Calculations on orthorhombic Al4N3As in Pmm2, No. 25 with PET-MAD-S 1.6 (machine-learned potential) yield a lowest zone-center optical phonon frequency (negative if imaginary) of 152.8 1/cm.
With DFT-r2SCAN, we obtain for orthorhombic Mo2TaNbC4 (molybdenum tantalum niobium carbide) in Pmm2, No. 25 (in the Ti2TaNbC4 lattice) a density of states within about 0.2 eV of the Fermi energy of 0.433 states/eV per atom.